Calculated properties

Crystal & Case & Functional & Remark & Result \\
\hline
substitutional N on the O site in amorphous Ga-Zn-O (Ga:Zn = 1:2) & parent site O, CN = 3: Ga 1.82 Å, Zn 1.92 Å, Zn 1.99 Å, Fermi level: CBM, references: ½N$_{2}$, ½O$_{2}$ & DFT (r2SCAN) & a learned potential made the glass; not checked against measurements, and a related check on crystals missed; a single hole may be bound too weakly; one site in one model & ΔE$_{f}$ (charge 0) 4.30 eV \\
surface-bound Ti(C$_{2}$H$_{5}$)I$_{3}$ on aluminum-terminated Al$_{3}$Ti(110) & - & r2SCAN+rVV10//rev-vdW-DF2 & the same calculation in rev-vdW-DF2 missed its lab check; may include the slab's own magnetism & formation energy referenced to solid Ti and gas-phase CH$_{4}$, HI and H$_{2}$ -4.61 eV \\
interstitial H atom in the vicinity of the a-HfO$_{2}$/a-In$_{3}$GaZn$_{2}$O$_{8}$ interface & amorphous In$_{3}$GaZn$_{2}$O$_{8}$ layer, 6.3 Å away from interface 1, bonded to 1 oxygen when the charge is +1 and to 2 indium when it is -1, Fermi level at the top of the valence band of amorphous In$_{3}$GaZn$_{2}$O$_{8}$, with respect to H$_{2}$ molecules & HISS & one site in one model; not checked against measurements & ΔE$_{f}$, charge state +1 -3.52 eV; ΔE$_{f}$, charge state 0 2.36 eV \\
cyclo[CH(SiH$_{2}$)CHCHCHCH] adsorbed on the Si-terminated (011) surface of MnP-type RhSi (b < a < c) & - & RPBE//rev-vdW-DF2 & the same calculation in rev-vdW-DF2 missed its lab check & E$_{f}$ [SiH$_{4}$(g)/CH$_{4}$(g)/H$_{2}$(g) reference] 5.61 eV \\
substitutional chlorine impurity (Cl_O) in amorphous InGaZnO$_{4}$ prepared by melt quenching at 270 K/ps & nearest neighbors of the original O atom: Ga (1.87 Å), Zn (2.03 Å), Zn (2.05 Å), In (2.26 Å), E$_{F}$ = E$_{C}$, vs. ½Cl$_{2}$ and ½O$_{2}$ & hybrid DFT (HSE06) & a learned potential made the glass; not checked against measurements; one site in one model; includes a lasting rearrangement of the glass & ΔE$_{f}$ (charge +1) 1.76 eV \\
CH$_{3}$C(O)$_{2}$CHC(CH$_{3}$)O/Ni(111) & - & optB88-vdW//rev-vdW-DF2 & the same calculation in rev-vdW-DF2 missed its lab check; some starts fell apart, so it may be short-lived & E$_{f}$ [CH$_{4}$(g)/H$_{2}$O(g)/H$_{2}$(g) reference] 5.04 eV \\
cyclo[CH2CHCHCHCHCH] adsorbed on Si-terminated Mo5Si3(110) & - & optB88-vdW//rev-vdW-DF2 & the same calculation in rev-vdW-DF2 missed its lab check & reaction energy of formation from gaseous CH$_{4}$ and gaseous H$_{2}$ 5.41 eV \\
surface-bound SiHOH on silicon-terminated Mo$_{3}$Si(110) & - & rev-vdW-DF2 & this method missed its lab check; some starts fell apart, so it may be short-lived & E$_{f}$ [H$_{2}$O(g)/SiH$_{4}$(g)/H$_{2}$(g) reference] -1.74 eV \\
AlH(N(CH$_{3}$)$_{3}$) on Ru(0001) & - & r2SCAN+rVV10//rev-vdW-DF2 & the same calculation in rev-vdW-DF2 missed its lab check & formation energy referenced to solid Al and gas-phase CH$_{4}$, NH$_{3}$ and H$_{2}$ -0.39 eV \\
self-trapped holes (a peroxide at charge +2) in amorphous In-Ga-Zn oxide (In:Ga:Zn = 3:1:2) & on atoms within a few Å of an O site at the top of the valence band, originally bonded to Zn at 1.93 Å, Zn at 1.95 Å, Zn at 2.12 Å, In at 2.22 Å, Fermi level at the conduction band minimum, against the perfect film & HSE06 (relaxed in HSE06) & a learned potential made the glass; not checked against measurements, and a related check on crystals missed; one site in one model & ΔE$_{f}$ (charge +2) 2.74 eV; ΔE$_{f}$ (charge +1) 1.38 eV \\
MoCp2 adsorbed on Si-terminated tetragonal MoSi2(112) & - & RPBE//rev-vdW-DF2 & the same calculation in rev-vdW-DF2 missed its lab check & energy of formation from Mo(s), CH$_{4}$(g) and H$_{2}$(g) 13.03 eV \\
atomic H adsorbed on Mo(110) precovered with 1.1 C6H6 per nm² & 1.75 nm² cell & RPBE//rev-vdW-DF2 & the same calculation in rev-vdW-DF2 missed its lab check on clean surfaces & ΔE$_{form}$, H$_{2}$(g) reference -0.59 eV \\
CH3C(O)NC adsorbed on Ir(111) & - & rev-vdW-DF2 & this method missed its lab check & formation energy w.r.t. CH$_{4}$(g) + NH$_{3}$(g) + H$_{2}$O(g) + H$_{2}$(g) 3.33 eV \\
interstitial F in amorphous In-Ga-Zn oxide (In:Ga:Zn = 1:4:1) & at a site where it rests at charge -1 as a fluoride ion, with F bonded to Ga at 1.91 Å, Ga at 2.09 Å, Fermi level at the conduction band minimum, against ½F2 & HISS & a learned potential made the glass; not checked against measurements; one site in one model & ΔE$_{f}$ (charge -1) -4.18 eV \\
PF adsorbed on Rh(111) & - & rev-vdW-DF2 & this method missed its lab check & E$_{f}$ [HF(g)/PH$_{3}$(g)/H$_{2}$(g) reference] -2.66 eV \\
cyclic surface species [CH(SiCl)CHCHCHCH] on the Si termination of TaSi$_{2}$(10-12) & - & optB88-vdW//rev-vdW-DF2 & the same calculation in rev-vdW-DF2 missed its lab check & formation energy w.r.t. HCl(g) + SiH$_{4}$(g) + CH$_{4}$(g) + H$_{2}$(g) 3.77 eV \\